Calculated properties

compound  symmetry  system  functional  remark  result
hexagonal NbN (niobium nitride)  P$\bar{6}$m2, #187  gold dopant on a niobium site (AuNb), rich limits from the elemental reference phases or the onset of spontaneous vacancy formation, neglecting secondary compound phases  PBEsol on r²SCAN geometries  not checked against measurements  heat of solution of bulk gold at the Nb-rich limit 5.38 eV; heat of solution of bulk gold at the N-rich limit 2.71 eV
amorphous InZnO_x (In/Zn = 1/2)  -  Zn atom (bonded to 4 O; 3.97 Å from the defect) at an O vacancy holding one H (charge +1; as H on metal; the missing O was bonded to 4 Zn; nearest metals Zn at 1.8 Å, Zn at 1.8 Å, Zn at 2.0 Å, Zn at 2.4 Å and Zn at 3.1 Å)  r²SCAN  such values missed their lab check; a learned potential made the glass  ⁶⁷Zn quadrupolar coupling constant C_Q 16.1 MHz; quadrupolar asymmetry 0.89